Compound	Space group	Functional	Remark	Mean Fermi velocity [10⁵ m/s]
TaGe	P63/mmc, hexagonal	r2SCAN	doubtful	3.892